First-principles data

monoclinic LuMgF<sub>5</sub> (space group C2/c) was studied in r²SCAN, where its static relative permittivity equals 6.8.
a tetragonal ThPd<sub>2</sub>Si<sub>2</sub>(103) slab (space group I4/mmm) was studied in GGA-PBEsol, where its specific surface energy equals 1.55 J/m².